Q: What does r2SCAN with independent particles and HSE06's gap give for wurtzite-derived Zn2PN3?
A: The Abbe coefficient is 40.0, the polarization anisotropy of the absorption onset is 0.10 eV, the electronic contribution to the relative permittivity at the independent-particle level is 4.58, the photovoltaic efficiency limit for an absorber thickness of 500 nm is 0.0 % and the optical absorption coefficient α at 589 nm is 0.00 per μm.

Task: estimate the r2SCAN with independent particles and HSE06's gap result for Pb2Ti3O8 (space group C2/m).
Answer: Abbe coefficient 18.4, polarization anisotropy of the absorption onset 0.20 eV, electronic contribution to the relative permittivity at the independent-particle level 5.06, photovoltaic efficiency limit for an absorber thickness of 500 nm 0.5 % and optical absorption coefficient α at 589 nm 0.00 per μm

Q: What does r2SCAN with independent particles and HSE06's gap give for RaTiO3 (space group Amm2)?
A: The Abbe coefficient is 26.1, the polarization anisotropy of the absorption onset is 0.06 eV, the electronic contribution to the relative permittivity at the independent-particle level is 4.67, the photovoltaic efficiency limit for an absorber thickness of 500 nm is 0.0 % and the optical absorption coefficient α at 589 nm is 0.00 per μm.

Q: What does r2SCAN with independent particles and HSE06's gap give for Ga2Al4O9 (space group C2/m)?
A: The Abbe coefficient is 65.1, the polarization anisotropy of the absorption onset is 0.75 eV, the electronic contribution to the relative permittivity at the independent-particle level is 3.02, the photovoltaic efficiency limit for an absorber thickness of 500 nm is 0.0 % and the optical absorption coefficient α at 589 nm is 0.00 per μm.